{"formula": "monoclinic TiVCr2N4", "sg": "P2/m, no. 10", "xc": "PBEsol", "remark": "doubtful: it relaxed to a cell whose proportions differ from the given one's by over 8%", "mean atomic volume [Å³/atom]": 8.7}
{"formula": "cubic FrKLaAgCl6", "sg": "F-43m, no. 216", "xc": "PBEsol", "mean atomic volume [Å³/atom]": 31.5}
{"formula": "monoclinic Zn2Si2P3Bi", "sg": "C2, no. 5", "xc": "PET-OMat-S (machine-learned potential)", "mean atomic volume [Å³/atom]": 21.9}
{"formula": "trigonal AlBN2", "sg": "P3m1, no. 156", "xc": "PET-OMat-S (machine-learned potential)", "mean atomic volume [Å³/atom]": 8.4}
{"formula": "tetragonal VNi", "sg": "P4/mmm, no. 123", "case": "-0.5% uniaxial strain along [001]", "xc": "PBEsol", "mean atomic volume [Å³/atom]": 11.4}
{"formula": "monoclinic MnFe6", "sg": "C2/m, no. 12", "case": "+3% uniaxial strain along [010]", "xc": "PBEsol", "remark": "not the ground state; doubtful", "mean atomic volume [Å³/atom]": 10.3}
{"formula": "tetragonal In8As7Sb", "sg": "P-4m2, no. 115", "case": "+3.6% biaxial strain in the (001) plane", "xc": "GFN1-xTB (tight binding)", "mean atomic volume [Å³/atom]": 29.2}
{"formula": "trigonal ZrCo2Sb2", "sg": "P-3m1, no. 164", "xc": "MACE-MPA-0 (machine-learned potential)", "mean atomic volume [Å³/atom]": 18.7}
{"formula": "rhombohedral YIn3AlN5", "sg": "R3m, no. 160", "xc": "r2SCAN+D3(BJ)-ATM", "mean atomic volume [Å³/atom]": 15.0}
{"formula": "tetragonal Au8Ag", "sg": "I4/mmm, no. 139", "case": "+1% uniaxial strain along [110]", "xc": "EAM (force field)", "mean atomic volume [Å³/atom]": 17.2}
{"formula": "trigonal CoNiV2Sb4", "sg": "P-3m1, no. 164", "case": "-1.5% biaxial strain in the (0001) plane", "xc": "PBEsol", "mean atomic volume [Å³/atom]": 17.5}
{"formula": "cubic TiGa7", "sg": "Fm-3m, no. 225", "case": "-1% biaxial strain in the (001) plane", "xc": "HSE06", "mean atomic volume [Å³/atom]": 16.7}